Simulation summary

Compound; Symmetry; System; Functional; Electron work function [eV]
monoclinic CaGa₂Li₃; C2/m; (001) surface; r2SCAN meta-GGA; 3.03
L10 RhTi; -; (112) surface; r2SCAN meta-GGA; 3.66